Computed values

We ran HSE on Fe2O3 in C2/m and found that its largest atomic magnetic moment is 3.96 μB, its saturation magnetisation μ_0M_s is 0.00 T and its energy advantage of parallel spin alignment over the best alternative arrangement is -245 meV per magnetic atom. In the lab, Fe2O3 (cubic spinel, Fd-3m) shows a saturation magnetisation of 0.503 T (approximate, acicular particles). In the lab, Fe2O3 (α, corundum, R-3c) shows an ordered moment of 5 μB (for Fe, approximate, neutron diffraction).
When cubic KTaO3 (310) is calculated with r²SCAN, the surface energy γ is 1.06 J/m2.
We ran r²SCAN, for the best-conducting or the mean polarisation on PtAuAl4 in P4/mmm and found that its E_pl of the lowest plasmon mode (best-conducting or average polarization) is 2.76 eV.
We ran r²SCAN on LaAlF6 (11-20) in R-3m and found that its E_vac − E_VBM is 9.52 eV.
We ran r²SCAN on DyMgNi4H6 in F-43m and found that its calculated density is 6.89 g cm⁻³, its decomposition energy ΔE_d (compound minus competing phases) is 85 meV/atom and its N(E_F) is 0.09 per eV per atom.
When Hf3Sb2O9 in C2 is calculated with r²SCAN, the modulus of rigidity is 77 GPa and the modulus of elasticity is 196 GPa.
We ran Boltzmann equation in r²SCAN, with Ge's mass set to 118.7 on CdGeP2 chalcopyrite (temperature: 300, mass of: Ge, mass: 118.7) and found that its directionally averaged κ_L at room temperature from the r2SCAN phonon BTE with one element's mass altered is 17.01 W m⁻¹ K⁻¹, its largest eigenvalue of κ_lat (r2SCAN, phonon BTE, T = 300 K, one element's mass altered) is 17.14 W m⁻¹ K⁻¹, its κ_lat along the lowest-conductivity axis (T = 300 K, BTE, r²SCAN, mass of one atomic species changed) is 16.94 W m⁻¹ K⁻¹, its κ_L,max/κ_L,min at room temperature (r²SCAN, BTE, mass of one element modified) is 1.01, its orientationally averaged lattice thermal conductivity κ_l at room temperature with monoisotopic elements and mass substitution on one species (Peierls–Boltzmann equation, r2SCAN) is 18.00 W m⁻¹ K⁻¹ and its r²SCAN BTE mode-averaged phonon linewidth normalized by frequency at room temperature with mass substitution on one element is 0.48 %.
When Hf2ZrN4 in Cmcm is calculated with AMSET without the carriers' screening of phonons (r²SCAN's bands fitted to HSE06's, with spin-orbit coupling), the POP share of the total electron scattering rate at room temperature (pure crystal) is 95 %, the AMSET n-type PF_best/PF_worst at room temperature and the optimal doping for the best axis is 2.1, the (S²σ)_max along the best-performing axis (n-type, T = 300 K, AMSET) is 9.9 μW/(cm K²), the electrical conductivity at an electron concentration of 10¹⁹ cm⁻³ and 300 K (AMSET) is 171 S/cm and the AMSET carrier mobility at an n-type doping level of 10¹⁹ cm⁻³ and T = 300 K is 107 cm²/Vs.
We ran r²SCAN+rVV10 on Cu2HgSnTe4 (123) in I-4 and found that its surface energy γ is 0.47 J/m2.
We ran r²SCAN on Sc3InO6 (101) in Pcca and found that its surface energy γ is 1.37 J/m2.
We ran r²SCAN on the (032) surface of liberite (Li2BeSiO4) (remark: may be polar) and found that its surface energy γ is 1.04 J/m2.
When Pd2HfS6 in R-3m is calculated with the study of doping limits (r²SCAN+rVV10, against HSE06's band edges), the p-type doping limit above the VBM is -0.74 eV and the n-type doping limit below the CBM is -0.31 eV.